Simulation summary

As measured, Na2O (Fm-3m) has a formation enthalpy of -414.22 kJ/mol (298.15 K). DFT-r2SCAN gives Na2O (Fm-3m) a formation energy per atom of -1.36 eV atom⁻¹.
r2SCAN+rVV10 gives Na3Nd2PaTe6 (C2/m, no. 12) a formation energy per atom of -1.40 eV atom⁻¹.
r2SCAN+rVV10 gives bismuth diselenide (BiSe2) (C2/m, no. 12) a formation energy per atom of -0.33 eV atom⁻¹.
r2SCAN+rVV10 gives La4SbTe2Se (P2/m, no. 10) a formation energy per atom of -1.88 eV atom⁻¹.
r2SCAN+U gives AgVF5 (C2/c) a formation energy per atom of -2.51 eV atom⁻¹.
r2SCAN+rVV10 predicts that NiC6N2H4Br2 (Pmc21, no. 26) has a formation energy per atom of -0.08 eV atom⁻¹.
r2SCAN+U predicts that UVO5 (Pbcm, no. 57) has a formation energy per atom of -2.91 eV atom⁻¹.
DFT-r2SCAN predicts that Y3Ta2N6 (I4/mmm, no. 139) has a formation energy per atom of -1.59 eV atom⁻¹.